Computed values

DFT-r2SCAN predicts that Co2MnSe3 [I-4m2, no. 119] has a volumetric mass density of 5.07 g/cm^3, an E_hull (compound itself excluded from the hull) of 17 meV per atom and a cohesive energy per atom of 3.88 eV atom⁻¹.

DFT-r2SCAN predicts that LaMn2Si2 [I4/mmm, no. 139] has a calculated energy band gap of 0.00 eV.